Calculated properties

With DFT-r2SCAN, we obtain for Ba₃Ga₃Si in Imm2, orthorhombic a shear modulus of 21 GPa and a Young's modulus of 51 GPa.
With r²SCAN+rVV10, we obtain for Sc₂MgO in P6₃/mmc, hexagonal a shear modulus of 47 GPa and a Young's modulus of 118 GPa.
Calculations on PrP₃O₉·5H₂O in P1̄, triclinic with r²SCAN+rVV10 yield a shear modulus of 20 GPa and a Young's modulus of 51 GPa.
Calculations on Sc2AsSe in I41/amd with DFT-r2SCAN yield a shear modulus of 59 GPa and a Young's modulus of 145 GPa.
With DFT-r2SCAN, we obtain for In₂HfS₃ in P2₁/m, monoclinic a shear modulus of 11 GPa and a Young's modulus of 28 GPa.
With DFT-r2SCAN, we obtain for GdMnSi in P4/nmm a shear modulus of 60 GPa and a Young's modulus of 143 GPa.
With DFT-r2SCAN, we obtain for Pd₆Ag₃Ge in C2/m, monoclinic a shear modulus of 33 GPa and a Young's modulus of 91 GPa.
With DFT-r2SCAN, we obtain for V₃Si₂O₈ in Cmce, orthorhombic a shear modulus of 100 GPa and a Young's modulus of 255 GPa.